## L12 Ni3Ge (Pm-3m)
DFT (LDA) results
mean atomic volume: 11 Å³/atom

## Hf2N2O (I4/mmm)
DFT (PBEsol) results
bulk modulus B_0: 170 GPa

## half-Heusler NbIrGe
N12-SX results
theoretical direct gap E_g,dir: 2.206 eV

## hexagonal LaCo₃B₂ (No. 191)
hybrid DFT (HSE06) results
mean atomic volume: 11 Å³/atom

## tetragonal W₄AlGe (No. 97)
RPA@r2SCAN results
formation energy: 0.2 eV per atom

## defect stannite zinc gallium selenide
PBEsol on HSE06 bands+SOC results
spherically averaged electron mobility μ_n (300 K): 658.5 cm² V⁻¹ s⁻¹
300 K electron mobility parallel to the basal plane: 698.5 cm² V⁻¹ s⁻¹
mobility of electrons parallel to the c axis at room temperature: 578.3 cm² V⁻¹ s⁻¹
directionally averaged hole mobility at room temperature: 94.57 cm² V⁻¹ s⁻¹
hole mobility in the ab plane at room temperature: 106.5 cm² V⁻¹ s⁻¹
hole mobility μ_h along [001] at room temperature: 70.80 cm² V⁻¹ s⁻¹

## rhombohedral GaBP₂ (No. 160), +1.5% biaxial strain in (10-10), no Poisson relaxation
DFT (r2SCAN) results
theoretical band gap: 0.6 eV

## Cr2Pt4NiPd (I4/mmm)
SevenNet-l3i5 (machine-learned potential) results
mean atomic volume: 14 Å³/atom